Simulation summary

1. trigonal VTaNbN3 (P3m1), at 12 GPa: revTPSS density of states within about 0.2 eV of the Fermi level 0.569 states/eV per atom
2. rhombohedral NiAgCu5 (R3m), -1% biaxial strain in the (0001) plane: DFT (r2SCAN) density of states within about 0.2 eV of the Fermi level 0.416 states/eV per atom, energy relative to the unstrained cell 2.240 meV/atom, mean in-plane stress, positive in tension -3.184 GPa
3. hexagonal CdAg3 (P63/mmc), +1.5% biaxial strain in the (0001) plane: TPSS density of states within about 0.2 eV of the Fermi level 0.265 states/eV per atom
4. Pd5Pt (P-62m), on the lattice of Pd5Ni: DFT (PBEsol) density of states within about 0.2 eV of the Fermi level 2.174 states/eV per atom, shear modulus (Hill average) 56.85 GPa, Young's modulus (Hill average) 159.4 GPa, elastic constant C11 351.3 GPa, elastic constant C12 247.5 GPa, elastic constant C13 212.5 GPa
5. trigonal Ta2MoSe4Te2 (P3m1), +3% biaxial strain in the (0001) plane: r2SCAN+rVV10 density of states within about 0.2 eV of the Fermi level 0.688 states/eV per atom, energy relative to the unstrained cell 24.75 meV/atom, mean in-plane stress, positive in tension 5.143 GPa
6. trigonal Y2AsSb (P3m1), at 6 GPa: hybrid DFT (HSE06) density of states within about 0.2 eV of the Fermi level 0.119 states/eV per atom
7. La3Li2Sn2 (Immm), +1.2% biaxial strain in the (001) plane: vdW-DF2 density of states within about 0.2 eV of the Fermi level 1.002 states/eV per atom
8. tetragonal CaAgZnSi2 (I-4m2): DFT (r2SCAN) density of states within about 0.2 eV of the Fermi level 0.185 states/eV per atom, shear modulus (Hill average) 49.69 GPa, Young's modulus (Hill average) 124.0 GPa, elastic constant C11 149.3 GPa, elastic constant C12 34.43 GPa, elastic constant C13 50.53 GPa
9. orthorhombic Ga2AlSb3 (F222): hybrid DFT (HSE06) density of states within about 0.2 eV of the Fermi level 0.312 states/eV per atom
10. monoclinic La4SnSbTe2 (P2/m): r2SCAN+SOC density of states within about 0.2 eV of the Fermi level 0.327 states/eV per atom
11. tetragonal Sr2Rh4NiBi3 (P-4m2), on the lattice of Sr2Rh4NiSb3: DFT (PBEsol) density of states within about 0.2 eV of the Fermi level 0.780 states/eV per atom, spin polarisation near the Fermi level -7.07 %, largest spin moment on one atom 0.325 μB
12. tetragonal In2Ga2AsSb3 (P4mm): DFT (PBEsol) density of states within about 0.2 eV of the Fermi level 0.578 states/eV per atom